1. Nb8InPr7O32 [C2]: r²SCAN mean atomic volume 13.4 Å^3/atom
2. double perovskite MoLa2LiO6, double counting: following, kelvin: 600: PBEsol+DMFT at 600 K, paramagnetic Eg (DMFT, paramagnetic) 0.0 eV, DMFT long-time local moment along one axis in the paramagnetic state, maximum over sites 0.84 μ_B, largest unscreened (instantaneous) local moment along one axis within DMFT 1.62 μ_B
3. Ti3C [Immm]: r²SCAN degree of elongation of the equilibrium particle shape 1.07, Wulff shape flatness 1.1, percentage area of the main crystallographic form in the equilibrium habit 29 %, surface energy weighted by Wulff facet area fractions 2.059 J/m2, formation energy E_f of 5 nm NPs -0.238 eV atom⁻¹, sphericity Ψ of the equilibrium particle shape 0.91
4. CoNa4O3 (001) [Cc]: r2SCAN+U (remark: with the H2O split) cation-site H2O adsorption energy -2.02 eV
5. Ba4OF6 [P42/nmc]: the study of doping limits (r2SCAN, against HSE06's band edges) n-type doping limit below the conduction band minimum 0.56 eV
6. Hg3Ca4Sb (211) [Im-3m]: r²SCAN work function φ 2.96 eV
7. Ni4LiGe2 [P42/mnm]: r²SCAN magnetic moment per atom 0.00 μ_B/atom
8. Cd2HgSe2S [Imm2]: r2SCAN+rVV10 formation energy per atom -0.56 eV atom⁻¹
9. ZnMgTeSe [R3m]: r2SCAN+rVV10 formation energy per atom -0.97 eV atom⁻¹
10. Ba3FeNb2O9 [P-3m1], (0001) surface: r²SCAN E_surf 0.92 J/m2
11. PtMgSm (11-20) [P-62m]: the study of adsorption in BEEF-vdW (on RPBE's structures) BEEF-vdW ensemble spread of the N* binding energy 0.39 eV
12. SnZrSe4 (001) [P2/m], slab: large: the study of adsorption in HSE06+D4 (starting from r2SCAN+rVV10's structures) ΔE_H* (HSE06+D4) 0.18 eV
13. CdLi2GeS4 [Pmn21], start: r²SCAN: GW (G0W0@r2SCAN) calculated bandgap energy 4.24 eV; vs observed: optical gap = 3.1 eV (diffuse-reflectance spectroscopy)
14. GeI2Cl [C2/m]: r2SCAN+rVV10 calculated density 3.90 g/cm^3, energy above the lowest-energy combination of other phases 21 meV/atom, cohesive energy Ec 2.62 eV atom⁻¹
15. SrHfO3 [Pnma], interstitial H: the study of a defect (r2SCAN, against HSE06's band edges) mid-gap defect formation energy in the most favourable chemical-potential limit 1.23 eV
16. Gd2W3O12 [Pbcn]: r²SCAN (remark: the magnetic order is undecided) largest atomic magnetic moment 6.86 μ_B, Js 0.00 T, energy gain of the FM state over the most stable alternative spin configuration 0.0 meV per magnetic atom